Simulation summary

According to HSE06-D3(BJ)//r²SCAN+rVV10, the reaction [CHO2]* + MoO2Cl2 → Cl* + [CHO2]MoO2Cl at a full inhibitor layer of HCOOH (bound by HCOOH + OH* → CHO2* + H2O; 4.1 per nm²), less one molecule per cell, on a-SiO₂ (4.1 OH/nm²) (1.45 nm² surface unit cell) (remark: not checked against measurements; one patch of a glass that a learned potential made; the slab has a lower form) has a ΔE‡ relative to the separated reactants of 0.72 eV, an E_a from the adsorbed state of 1.85 eV, a reaction energy before product desorption, relative to the separated reactants of -0.20 eV and an overall reaction energy, separated reactants to separated products of 0.44 eV. At the optB88-vdW//r²SCAN+rVV10 level, the reaction Hf(NO3)4 → HfN4O12* (with its ring open) at a full inhibitor layer of bis(dimethylamino)dimethylsilane (bound by SiMe2(NMe2)2 → SiC6H17N2* + ½ H2; 1.9 per nm²) on bare Ru(0001) surface (1.57 nm² surface unit cell) (remark: not checked against measurements; the inhibitors move aside, over an unknown barrier) shows a ΔE‡ relative to the separated reactants of -2.45 eV, an E_a from the adsorbed state of 0.20 eV and a reaction energy before product desorption, relative to the separated reactants of -3.53 eV. At the rev-vdW-DF2//r²SCAN+rVV10 level, the reaction Hf(NMe2)4 → C8H23HfN4* + H* (by C-H scission; Hf(NMe2)4 = tetrakis(dimethylamido)hafnium) at a full inhibitor layer of hexafluoroacetylacetone (enol) (bound by Hhfac → C5HO2F6* + ½ H2; 2.0 per nm²) on bare W(110) surface (1.48 nm² surface unit cell) (remark: not checked against measurements; the inhibitors move aside, over an unknown barrier) shows a ΔE‡ relative to the separated reactants of -0.31 eV, an E_a from the adsorbed state of 0.53 eV and a shift of the transition-state energy by the inhibitor, inhibited less uninhibited surface, each at its best site of 2.73 eV. At the HSE06-D3(BJ)//r²SCAN+rVV10 level, the reaction O-H* + MoCl5 → O-MoCl4* + HCl at a full inhibitor layer of HCOOH (bound by HCOOH + OH* → CHO2* + H2O; 4.5 per nm²), less one molecule per cell, on a-Al₂O₃ (7.2 OH/nm²) (1.11 nm² surface unit cell) (remark: not checked against measurements; one patch of a glass that a learned potential made; the slab has a lower form) shows a ΔE‡ relative to the separated reactants of 0.52 eV, an E_a from the adsorbed state of 2.11 eV, a shift of the transition-state energy by the inhibitor, inhibited less uninhibited surface, each at its best site of 1.97 eV, a reaction energy before product desorption, relative to the separated reactants of -1.08 eV and an overall reaction energy, separated reactants to separated products of -0.57 eV. At the r²SCAN+rVV10 level, the reaction BCl3 → BCl2* + Cl* on amorphous HfO2 with 6.7 OH per nm² (1.19 nm² cell) (remark: this method missed its lab check on barriers; one patch of a glass that a learned potential made; other bonds change too) shows a ΔE‡ relative to the separated reactants of -2.13 eV. At the HSE06-D3(BJ)//r²SCAN+rVV10 level, the reaction N-H* + WF6 → N-WF5* + HF at a full inhibitor layer of acetic acid (bound by AcOH + NH2* → C2H3O2* + NH3; 4.3 per nm²) on amorphous Si3N4 with 4.3 NH2 and 4.3 NH per nm² (1.16 nm² cell) (remark: not checked against measurements; its edge-sharing tetrahedra may be unusually reactive; one patch of a glass that a learned potential made; the slab has a lower form) shows a ΔE‡ relative to the separated reactants of 0.77 eV, an E_a from the adsorbed state of 1.27 eV, a shift of the transition-state energy by the inhibitor, inhibited less uninhibited surface, each at its best site of 1.41 eV, a reaction energy before product desorption, relative to the separated reactants of -0.61 eV and an overall reaction energy, separated reactants to separated products of -0.20 eV.